First-principles data

We ran DFT (r2SCAN) on an O atom (bonded to 1 In and 2 Ga; 3.82 Å from the defect) at an O vacancy holding one H (charge -1; as H on metal; the missing O was bonded to 1 In, 1 Ga and 1 Zn; nearest metals Zn at 1.7 Å, Ga at 1.9 Å, In at 2.6 Å, Ga at 3.0 Å and Ga at 3.4 Å) in amorphous In-Ga-Zn oxide (In:Ga:Zn = 1:2:1) (remark: such values missed their lab check; a learned potential made the glass; it may ionize in a larger cell; metals trap two of the electrons, and in HSE06 such forms are almost never as stable as charge +1) and found that its ¹⁷O C_Q is 5.73 MHz and its asymmetry η<sub>Q</sub> of the quadrupole coupling tensor is 0.21.

We ran LAK on r²SCAN geometries on an O atom (bonded to 1 In and 2 Ga at 1.83 to 2.13 Å) in In-Ga-Zn oxide (amorphous, 1:4:1 metal atomic ratio) (defect-free quenched configuration #5) (remark: such values missed their lab check; a learned potential made the glass) and found that its ¹⁷O C_Q is 6.04 MHz.

We ran HSE06 on r²SCAN geometries on an O atom (bonded to 2 Ga and 1 Zn; 2.77 Å from the defect) at an O vacancy holding one H (charge +1; as H on metal; the missing O was bonded to 2 Ga and 1 Zn; nearest metals Ga at 1.7 Å, Zn at 2.0 Å, Ga at 2.5 Å, Ga at 2.8 Å and Ga at 3.2 Å) in a-Ga-Zn-O (cation ratio Ga:Zn = 5:1) (remark: such values missed their lab check; a learned potential made the glass) and found that its ¹⁷O C_Q is 5.67 MHz.

When an O atom (bonded to 1 In, 1 Ga and 2 Zn; 2.68 Å from the defect) at an O vacancy holding two H (charge 0; as two H on metals; the missing O was bonded to 2 In and 2 Zn; nearest metals Zn at 1.8 Å, In at 2.2 Å, In at 2.4 Å, Zn at 2.6 Å and Ga at 3.3 Å) in In-Ga-Zn oxide (amorphous, 1:1:2 metal atomic ratio) is calculated with DFT (r2SCAN) (remark: such values missed their lab check; a learned potential made the glass), the ¹⁷O C_Q is -4.52 MHz and the asymmetry η<sub>Q</sub> of the quadrupole coupling tensor is 0.53.

When an O atom (bonded to 3 Ga; 2.82 Å from the defect) at an O vacancy (charge +2; the missing O was bonded to 1 In and 2 Ga; nearest metals In at 1.9 Å, Ga at 2.0 Å, Ga at 2.6 Å, Ga at 2.7 Å and In at 3.3 Å) in a-In-Ga-O (cation ratio In:Ga = 1:5) is calculated with DFT (r2SCAN) (remark: such values missed their lab check; a learned potential made the glass; includes a lasting rearrangement of the glass), the ¹⁷O C_Q is 5.37 MHz and the asymmetry η<sub>Q</sub> of the quadrupole coupling tensor is 0.54.

We ran r²SCAN with semicore states on an O atom (bonded to 2 In and 1 Zn at 1.95 to 2.08 Å) in In-Ga-Zn oxide (amorphous, 2:3:1 metal atomic ratio) (defect-free quenched configuration #4) (remark: such values missed their lab check; a learned potential made the glass) and found that its ¹⁷O C_Q is 3.46 MHz.

We ran DFT (r2SCAN) on an O atom (bonded to 2 In and 1 Zn; 3.23 Å from the defect) at an O vacancy holding one H (charge -1; as H on metal; the missing O was bonded to 1 In, 1 Ga and 1 Zn; nearest metals In at 1.7 Å, Ga at 1.8 Å, Ga at 2.7 Å, Ga at 3.1 Å and In at 3.7 Å) in In-Ga-Zn oxide (amorphous, 3:2:1 metal atomic ratio) (remark: such values missed their lab check; a learned potential made the glass; metals trap two of the electrons, and in HSE06 such forms are almost never as stable as charge +1; includes a lasting rearrangement of the glass) and found that its ¹⁷O C_Q is 5.12 MHz and its asymmetry η<sub>Q</sub> of the quadrupole coupling tensor is 0.49.

When an O atom (bonded to 3 Ga and 1 Zn; to 2 Ga and 1 Zn without the defect; 2.39 Å from the defect) at an O vacancy holding two H (charge 0; as two H on metals; the missing O was bonded to 2 Ga and 2 Zn; nearest metals Zn at 1.7 Å, Ga at 2.0 Å, Ga at 2.2 Å, Zn at 2.4 Å and Zn at 3.5 Å) in a-Ga-Zn-O (cation ratio Ga:Zn = 2:1) is calculated with DFT (r2SCAN) (remark: such values missed their lab check; a learned potential made the glass), the ¹⁷O C_Q is 3.27 MHz and the asymmetry η<sub>Q</sub> of the quadrupole coupling tensor is 0.66.